First-principles data

At the DFT (PBE) level, the (0 1 0) facet of lautite (CuAsS) (3.8 Å slab) shows a mean distance to the closest neighbouring atom of 2.230 angstrom, a separation of the film's two opposite outermost atomic planes of 2.156 angstrom and a separation of the closest pair of atoms of 2.205 angstrom. According to DFT (PBE), the (0 1 0) facet of löllingite (iron diarsenide) (15.0 Å slab) (remark: doubtful) has a mean distance to the closest neighbouring atom of 2.340 angstrom, a separation of the film's two opposite outermost atomic planes of 13.80 angstrom and a separation of the closest pair of atoms of 2.250 angstrom. At the DFT (PBEsol) level, ordered NiGe₀.₅Si₀.₅(0 1 0) surface (Pmc2₁, No. 26) (11.3 Å slab) shows a mean distance to the closest neighbouring atom of 2.282 angstrom, a separation of the film's two opposite outermost atomic planes of 9.869 angstrom and a separation of the closest pair of atoms of 2.213 angstrom. At the DFT (r2SCAN) level, the (110) surface of chalcopyrite AgInSe2 (I-42d) (10.7 Å film) shows a mean distance to the closest neighbouring atom of 2.576 angstrom, a separation of the film's two opposite outermost atomic planes of 9.741 angstrom and a separation of the closest pair of atoms of 2.494 angstrom.